Simulation summary

* Cl₅Cs₂In [P4/mmm, tetragonal]: r2SCAN volume 36.1 Å3/atom
* ordered Sr₃Sn₀.₅Si₀.₅O [P4/mmm, tetragonal]: SevenNet-l3i5 (machine-learned potential) volume 27.0 Å3/atom